DFT results

InGa3As4 (P-43m)
functional: DFT-r2SCAN
theoretical band gap: 0.6 eV
lab value: In0.25Ga0.75As (alloy, F-43m): band gap 1.18 eV (film, strained on GaAs, optical measurement)

Ge$_2$SiN$_4$ (I-42d, No. 122), (001) in-plane biaxial strain of -2%
functional: HSE06@PBE
theoretical band gap: 4.4 eV